DFT results

At the vdW-DF-C09 level, phosphorus replacing sulfur (P_S) (next to 3 Ta) in TaMoS₂Se₂ (space group P3m1, no. 156) (1 in 8) shows a density of states within about 0.4 eV of the Fermi level of 0.364 states/eV per atom.